Simulation summary

Within DFT (PBE), a (110)-oriented surface of TiNbGe4 (F222) (8.6 Å thick) (remark: doubtful: it includes the strain energy of another functional's geometry) is found to have an E_surf of 1.70 J/m².
Within PET-OMAD-S+D3(BJ) (machine-learned potential), Y2Sc3InN6 (Cm) is found to have a volume of 12.1 Å^3/atom.
A (11-20)-oriented surface of hexagonal iron telluride (P6_3/mmc) (8.0 Å thick) was studied in r2SCAN meta-GGA, where its DOS near E_F (about ±0.4 eV) equals 0.851 states/eV per atom, its spin polarisation of the electronic states near the Fermi level equals -38.81 % and its largest local magnetic moment (spin contribution) equals 2.558 μ_B.
When SnO (P4/nmm) is measured, the ionisation energy is 4.65 eV (film, p-type, measured in air, photoelectron spectroscopy in air). A 2D sheet of α-tin monoxide (P4/nmm) (1-layer) was studied in r²SCAN+D3(BJ), where its ionization potential equals 5.71 eV.